First-principles data

ordered In0.5Al0.5Bi (space group #49) / r2SCAN+rVV10 / net magnetic moment: 0.00 μB/atom
Ag2CoFe (space group #129) / r²SCAN (remark: the magnetic order is undecided) / net magnetic moment: 1.18 μB/atom
Ta2ON2 (space group #36) / r2SCAN+rVV10 / net magnetic moment: 0.00 μB/atom
FeNi2Bi (space group I4/mmm) / r2SCAN+rVV10 (remark: the magnetic order is undecided) / net magnetic moment: 1.00 μB/atom
TlAgF4 (space group C2/c) / r²SCAN / net magnetic moment: 0.00 μB/atom
Zn3O2Se (space group #4) / r2SCAN+rVV10 / net magnetic moment: 0.00 μB/atom
Mn3FeGe3 (space group C2/m) / r²SCAN / net magnetic moment: 1.63 μB/atom
Sn2Cr2S5 (space group #1) / r2SCAN+rVV10 (remark: the magnetic order is undecided) / net magnetic moment: 0.67 μB/atom
hexagonal NbB2 / r²SCAN / net magnetic moment: 0.00 μB/atom
Ni2SiO5 (space group #12) / HSE06 (remark: the magnetic order is undecided) / net magnetic moment: 0.25 μB/atom
Pt2CoMo (space group #2) / r²SCAN (remark: the magnetic order is undecided) / net magnetic moment: 0.45 μB/atom
Bi2ZrY2Se (space group #194) / r²SCAN (remark: the magnetic order is undecided) / net magnetic moment: 0.15 μB/atom